Calculated properties

PET-MAD-S 1.6 (machine-learned potential) run on IrGe [P213] finished: lowest optical phonon frequency at Γ (imaginary shown as negative) = 90.19 cm-1
r²SCAN run on In5GaP5As [P3m1], -1% equibiaxial strain in (11-20) finished: lowest optical phonon frequency at Γ (imaginary shown as negative) = 33.20 cm-1
evGW0@r²SCAN run on SiC [Imm2], +1.6% biaxial strain in the (100) plane finished: theoretical lowest direct bandgap = 2.463 eV [experiment: unstrained SiC (cubic, F-43m): smallest direct gap 6.0 eV (300 K)]
rVV10 run on Co2NiSn3 [C2/m] finished: theoretical bandgap energy = 0.00 eV
GGA-PBEsol run on KNa2PO4 [I-42m] finished: elastic stiffness c33 = 48.82 GPa, elastic stiffness c44 = 29.53 GPa, Poisson's ratio (Hill) = 0.292, speed of sound (longitudinal, polycrystalline) = 5.485 km s⁻¹, v_t (polycrystal) = 2.975 km s⁻¹, Debye temperature derived from elastic moduli = 410.6 K
r²SCAN+SOC run on NbIr7 [Fm-3m] finished: volume per atom = 14.5 Å3/atom
PET-OMat-S+D3(BJ) (machine-learned potential) run on ZrSn2S5Se [P3m1] finished: formation energy per atom = -0.89 eV/atom
rev-vdW-DF2 run on PtCl3I [C2/m] finished: volume per atom = 25.3 Å3/atom
r²SCAN run on Sc2IrCo [Fm-3m] finished: volumetric mass density = 8.712 g/cm^3, average nearest-neighbour interatomic distance = 2.764 Å, a-axis lattice constant = 6.383 Å, average distance from the Co site to its 8 nearest neighbors = 2.764 Å
HSE run on ZrPtCu2 [Cmcm] finished: theoretical bandgap energy = 0.00 eV
DFT-LDA run on K2OsO2Br3Cl [Fmm2] finished: formation energy per atom = -1.39 eV/atom
r²SCAN+SOC run on TaRh2Zn [Pmmm] finished: formation energy per atom = -0.59 eV/atom
HSE run on ZrGaTl2 [I4/mmm] finished: lowest optical phonon frequency at Γ (imaginary shown as negative) = 48.53 cm-1
r²SCAN0 run on Ga4Al2PSb5 [P3m1] finished: theoretical lowest direct bandgap = 1.074 eV
r²SCAN run on BaPdZn2 [R-3m], (0001)-plane biaxial strain: +3.6%, cell clamped out of plane (remark: without LO-TO splitting) finished: top zone-centre optical mode = 137 cm-1
r²SCAN run on K3Ta2BiO9 [P-3m1], +1.5% equibiaxial strain in (0001) finished: volume per atom = 13.5 Å3/atom
HSE run on TiIr2In [I4/mmm] finished: volume per atom = 15.5 Å3/atom
r²SCAN run on CaLaAuZn [F-43m] finished: theoretical bandgap energy = 0.00 eV
vdW-DF-C09 run on NiAu2In [P4/mmm], on the lattice of PdAu2In finished: net magnetic moment μ = 0.00 μB per atom
rVV10 run on Hf3S2Se2Te2 [P3m1], -0.75% biaxial strain in the (0001) plane finished: lowest optical phonon frequency at Γ (imaginary shown as negative) = 16.66 cm-1
r²SCAN+rVV10 run on CoNiMn2 [P4/mmm] finished: D(E) averaged from about 0.4 eV below to about 0.4 eV above E_F = 0.479 states/eV per atom, spin polarization ratio near the Fermi energy = 50.94 %, highest spin moment of any atom = 3.475 μB
DFT-LDA run on Ca2SnGeCl8 [P-1] finished: maximum zone-centre vibrational frequency of the computational cell = 284.0 cm-1
MACE-MPA-0 (machine-learned potential) run on LuAlTa2O8 [Cmmm] finished: lowest optical phonon frequency at Γ (imaginary shown as negative) = -32.97 cm-1
HSE run on MgIr2Sn2 [P-3m1], -1.5% equibiaxial strain in (11-20) finished: D(E) averaged from about 0.2 eV below to about 0.2 eV above E_F = 0.319 states/eV per atom, E_strain = 7.518 meV per atom, average in-plane stress (tensile positive) = -4.474 GPa